Compound  Space group  System  Functional  EA [eV]
(01-15)-oriented delafossite copper(I) gallium oxide surface  R-3m  top layer a half-occupied layer of Cu, then O, from the bulk band edges  DFT (r2SCAN)  3.43
(001)-oriented AgCd2InSe4 surface  I-42m  top layer a half-occupied layer of Cd, then 2 Se, from the bulk band edges  r2SCAN+rVV10  4.80
Cu6Zn3Sn3Se4S8  Cm  (010) surface, ending in Cu6S6 over Zn3Sn3Se4S2, from the bulk band edges  DFT (r2SCAN)  5.40
(001)-oriented Sn5O2(PO4)2 surface  P-1  top layer O, then O and P, from the bulk band edges  DFT (r2SCAN)  2.77